DFT results

| crystal | case | method | total net spin on hafnium atoms [electrons] | total net spin on oxygen atoms [electrons] | total net spin on yttrium atoms [electrons] |
|---|---|---|---|---|---|
| monoclinic HfO2 | pair made of Y replacing Hf and the O vacancy, 0 charge state, spin-1/2, at the O site with 3 Hf neighbors at an average distance of 2.08 Å, near-C1 symmetry | DFT-HSE06 | 0.52 | 0.32 | 0.16 |